{"compound": "rutile TiO2", "space_group": "P42/mnm, tetragonal", "system": "Fe substitutional on Ti, charge -1, spin 5/2, about D2h symmetry, nucleus: Ti with 6 O at 1.90 to 2.05 Å, 3.51 Å from the atom with the most spin, mean of 4 alike", "method": "PBEsol on HSE06 geometries", "remark": "hardly checked against measurements for such a metal", "isotropic HFCC of titanium-47 [MHz]": -0.46, "⁴⁷Ti anisotropic hyperfine coupling b (A∥ = a + 2b) [MHz]": -0.17}
{"compound": "antiferrodistortive TiSrO3", "system": "Mn substitutional on Ti, charge 0, spin 3/2, about C1 symmetry, nucleus: Ti with 6 O at 1.87 to 2.04 Å, 3.87 Å from the atom with the most spin, mean of 3 alike", "method": "r²SCAN on HSE06 geometries", "remark": "hardly checked against measurements for such a metal; some of the distortion may be the host's own; its structure isn't quite that of the measured centre; in a test radical the isotropic part was over 25% off the all-electron value", "isotropic HFCC of titanium-47 [MHz]": 0.93, "⁴⁷Ti anisotropic hyperfine coupling b (A∥ = a + 2b) [MHz]": 0.02}
{"compound": "monoclinic HfO2", "space_group": "P21/c, monoclinic", "system": "F-Ti pair (F_O–Ti_Hf), charge -1, spin 1, on the O site with 3 Hf at a mean 2.08 Å, about C1 symmetry, nucleus: Ti with 6 O at 2.13 to 2.34 Å and 1 F at 2.22 Å, part of the defect and with the most spin", "method": "HSE06", "remark": "transition-metal guests' couplings missed their lab check; much of the isotropic part may be the PAW potential's error; the orbital term is left out, and may be large", "isotropic HFCC of titanium-47 [MHz]": 42.5}
{"compound": "w-AlN", "system": "Si-Ti pair (Si_Al–Ti_Al), charge 0, spin 1, about C1 symmetry, nucleus: Ti with 4 N at 2.06 to 2.18 Å, part of the defect and with the most spin", "method": "DD-PBE0 on HSE06 geometries", "remark": "transition-metal guests' couplings missed their lab check; much of the isotropic part may be the PAW potential's error; the orbital term is left out, and may be large", "isotropic HFCC of titanium-47 [MHz]": 31.1}
{"compound": "4H-SiC", "space_group": "P63mc", "system": "As on Si's site next to Ti on Si's site, 4H polytype, charge 0, spin 1/2, on the hexagonal site of Si and the quasi-cubic site of Si, about Cs symmetry, nucleus: Ti with 4 C at 2.01 to 2.13 Å, part of the defect and with the most spin", "method": "DD-PBE0 on HSE06 geometries", "remark": "transition-metal guests' couplings missed their lab check; much of the isotropic part may be the PAW potential's error; the orbital term is left out, and may be large", "isotropic HFCC of titanium-47 [MHz]": 25.4}
{"compound": "β-Si3N4", "system": "P-Ti pair (P_Si–Ti_Si), charge -2, spin 1/2, about C1 symmetry, nucleus: Ti with 4 N at 1.93 to 1.99 Å, part of the defect and with the most spin", "method": "HSE06", "remark": "transition-metal guests' couplings missed their lab check; much of the isotropic part may be the PAW potential's error; the orbital term is left out, and may be large", "isotropic HFCC of titanium-47 [MHz]": 33.1}
{"compound": "HfSiO4", "space_group": "I41/amd", "system": "Ti on Hf's site next to a vacancy of O, charge -2, spin 1, about Cs symmetry, nucleus: Ti with 6 O at 2.21 to 2.55 Å, part of the defect and with the most spin", "method": "PBEsol on HSE06 geometries", "remark": "transition-metal guests' couplings missed their lab check; much of the isotropic part may be the PAW potential's error; the orbital term is left out, and may be large", "isotropic HFCC of titanium-47 [MHz]": 26.7}